r2SCAN on r2SCAN+rVV10 geometries gives a surface Cu atom (bonded to 8 Cu, and to Si of the adsorbate; level with the adsorbate-free surface's top heavy atom; one of 2 alike) beside reacted Si2Cl6 (split into Cl5Si2 (on Cu) and Cl (on Cu)) on adsorbate-free Cu(100) (coverage 0.99 per nm²) (remark: other products may be lower) a Bader atomic charge q(Cu) in the electronic ground state of -0.03 e, a final-state partial charge on Cu from Bader analysis, including the charge of the core hole of 0.45 e and a range (max − min) of Cu 2p3/2 shifts over like atoms in the initial-state approximation of 0.28 eV.